bare MgO(100) slab, etch step Cl2(g) → Cl (on 1 Mg) + Cl (on 1 O) (Cl2 breaking its Cl-Cl bond), A$_{cell}$ = 1.41 nm² | r2SCAN+rVV10 (remark: charges from the smooth valence density) | AIM atomic charge of the reacting Mg at the TS geometry: 1.67 e | AIM atomic charge of the reacting O at the TS geometry: -1.12 e